Simulation summary

| compound | symmetry | system | functional | remark | density of states within about 0.4 eV of the Fermi level [states/eV per atom] |
|---|---|---|---|---|---|
| BaFe2Al9 | P6/mmm | -0.5% biaxial strain in the (0001) plane | MS2 | doubtful | 0.511 |